DFT results

| Formula | System | Theory | Remark | Electric quadrupole coupling constant C_Q of the O-17 nucleus [MHz] | Electric field gradient asymmetry parameter |
|---|---|---|---|---|---|
| amorphous InGaZnO4 (cooled at 270 K/ps) | O atom (bonded to 2 In and 1 Ga at 1.84 to 2.13 Å), defect-free, quenched sample 8 | DFT-r2SCAN | such values missed their lab check; a learned potential made the glass | 5.09 | 0.42 |